DFT results

BaTeF [C2/m, monoclinic] (at a temperature of 300 K) was studied in r²SCAN+rVV10, where its cubic force at classical thermal amplitudes (% of harmonic) equals 23, its percentage of the inverse lifetime of heat-carrying phonons due to four-phonon collisions equals 10 and its 100 × κC/(κP + κC) equals 6.